Simulation summary

Within DFT-r2SCAN, LaZn2Sn2 (I4/mmm) is found to have a calculated density of 7.05 g/cc.